1. Cu₂Ni₅ (space group C2/m): PBEsol cell volume per atom 10.6 Å3/atom
2. CrCo₄Ga₃ (space group P4/mmm), Sn atom occupying a Ga lattice site (14-fold site), 16.7% Sn doping: optB88-vdW (remark: doubtful: the average over energy may be far from the value at the Fermi level itself, and can even change the other way) near-E_F spin polarization 38.28 %
3. Cd₃HgZn₃Te₇ (space group R3m), Mg atom occupying a Zn lattice site (site 1 of 3), substitution level 1/9: PBEsol calculated maximum gap around the Fermi energy 0.376 eV, calculated HOMO-LUMO energy gap ΔE_HL 0.376 eV
4. Sc₃Ti₃FeBi₂ (space group P6̄2m): PBEsol+DMFT calculated band gap E_g 0.00 eV
5. CaPtP (space group P6₃/mmc), (112̄0) slab, 4.0 Å thick layer: rev-vdW-DF2 near-Fermi-level density of states (DOS, window half-width ≈ 0.2 eV) 0.787 states/eV per atom
6. V₂Sn₂S₃Se₅, neutral Se monovacancy (site 1 of 5) in a sheet, simulation box of 36 atoms: PBEsol (remark: doubtful: the moment doesn't fit the electron count, so bands are partly filled on this k-mesh) M_tot per cell 2.628 μ_B, largest local magnetic moment (spin contribution) 0.791 μ_B
7. Fe2PdAl2B2 (space group Cmmm), (100) surface, 4.3 Å film: PET-OMat-S (machine-learned potential) surface energy 2.44 J/m^2
8. In₃Ga (space group Pm3̄m): HISS calculated band gap E_g 0.00 eV
9. NbPd₂Al₃ (space group P4/mmm), (101) slab, 5.6 Å thick layer: LDA (remark: doubtful: it includes the strain energy of another functional's geometry) surface energy 2.12 J/m^2
10. Ta₂RuN₃ (space group P6̄2m), (101̄0) slab, 17.7 Å thick layer: PBEsol near-Fermi-level density of states (DOS, window half-width ≈ 0.2 eV) 0.580 states/eV per atom
11. Zn2ZrSn3O10 (space group Cm): HSE06 theoretical density 5.809 g/cm^3, mean NN distance 2.002 Å, a 10.33 Å, lattice constant b 3.931 Å, lattice constant c 10.39 Å, lattice parameter β (conventional cell) 90.88 deg
12. Ir₂ZnAl (space group Fm3̄m), (110) slab, 12.7 Å thick layer: optB88-vdW work function 4.96 eV
13. BaSr₄La (space group Amm2): r2SCAN near-Fermi-level density of states (DOS, window half-width ≈ 0.4 eV) 1.680 states/eV per atom
14. MAX-phase Ti₂AlN, Na atom occupying a Ti lattice site, substitution level 1/16: PET-OMAD-S (machine-learned potential) substitutional energy 3.30 eV
15. PbC₂N₂S₂ (space group C2/c), neutral N interstitial, 28-atom supercell, elemental reference states: HSE06 defect formation energy 2.19 eV
16. Ru2Ge3 (space group P-4c2), Fe substituting for Ge (5-fold site), 1 in 24: PBEsol substitutional energy 2.60 eV